DFT results

1. Sn₂Pb₂SeTe₃ (space group No. 12), (100) face, 14.5 Å film: DFT (PBEsol) specific surface energy 0.43 J m⁻²